First-principles data

With r2SCAN, we obtain for Li2SrAl2Sn2 (R-3m) a crystal density of 4.04 g/cm³, an energy relative to the most stable decomposition products of -19 meV atom⁻¹, a cohesive energy (E_coh) of 3.10 eV atom⁻¹ and a N(EF) of 0.10 per eV per atom.
With r2SCAN, we obtain for Sc₂V₃O₈ (C2) a crystal density of 4.05 g/cm³, an energy relative to the most stable decomposition products of 114 meV atom⁻¹ and a cohesive energy (E_coh) of 6.46 eV atom⁻¹.